* K adatom on freestanding monolayer 1T-PtS₂: rev-vdW-DF2 (remark: such values missed their lab check) transition level above valence band (+1/0) 1.37 eV, transition level below conduction band (+1/0) 0.39 eV, transition level relative to the vacuum level (+1/0) -5.19 eV, transition level above valence band (0/-1) 2.20 eV, transition level below conduction band (0/-1) -0.44 eV, transition level relative to the vacuum level (0/-1) -4.36 eV
* SiMe3Cl adsorbed on bare bixbyite Y2O3(111), coverage 0.52 per nm², reacted: split into SiC3H9 (on O and Y) and Cl (on Y), 1 Si-Cl bond opened: RPBE-D3//r2SCAN+rVV10 (remark: not checked against measurements; other products may be lower) reactive adsorption energy from the gas (negative if exothermic) -3.15 eV
* second transition state in the aqueous cleavage of the Ge-F bond of [GeF5-F]²⁻ by water, 3 further explicit waters, in pure water, dissociative path; at this point: Ge-O forms: B3LYP-D4/C-PCM (remark: continuum solvation is poor at so high a charge) Ge-F distance (bond to the leaving group) 4.673 Å, magnitude of the imaginary frequency 86 cm-1, Ge-O distance (forming bond) 3.297 Å, angle between the forming bond and the bond to the leaving group 33 degrees
* gaseous SiMeF3, name: trifluoro(methyl)silane: binary-encounter-Bethe (BEB) theory on Hartree-Fock orbitals with an ωB97M-V threshold (remark: not checked against measurements) peak total electron-impact ionization cross section 7.43 Å², electron energy at the peak of the ionization cross section 103 eV
* MoOCl* dissociation to MoO* + Cl* at the (321) surface of molybdenum: harmonic transition-state theory on r2SCAN+rVV10//rev-vdW-DF2 (remark: the same calculation in rev-vdW-DF2 missed its lab check on barriers) log10 of the forward rate constant in s⁻¹ (200 °C) 11.9, log10 of the forward rate constant in s⁻¹ (300 °C) 12.0, log10 of the forward rate constant in s⁻¹ (400 °C) 12.0, log10 of the backward rate constant in s⁻¹ (300 °C, per site at unit coverages) 7.4
* amorphous MoO₃ with 4.1 OH/nm² (model of the native oxide on Mo), reaction O-H* + MoCl5 → O-MoCl4* + HCl at a full inhibitor layer of 3-hexyne (bound by hexyne + H* → C6H11*; 2.7 per nm²), 1.46 nm² supercell: rev-vdW-DF2//r2SCAN+rVV10 (remark: not checked against measurements; one patch of a glass that a learned potential made; the separated products may be too high) reaction energy (from the separated reactants to the separated products) 0.40 eV
* single Cu adatom on a free-standing h-BN monolayer containing a divacancy, adatom at its binding site: r2SCAN+rVV10 (remark: this method missed its lab check) distance from the sheet's mid-plane 0.04 Å
* gas-phase reaction NbF3 → NbF2 + F: a collision-limit estimate on CCSD(T)//PBE0-D3(BJ) (remark: not checked against measurements; a ground state's spin is unsure) log10 of an upper bound on the high-pressure rate constant in s⁻¹ (200 °C) -43.9, log10 of an upper bound on the high-pressure rate constant in s⁻¹ (300 °C) -33.4, log10 of an upper bound on the high-pressure rate constant in s⁻¹ (400 °C) -26.0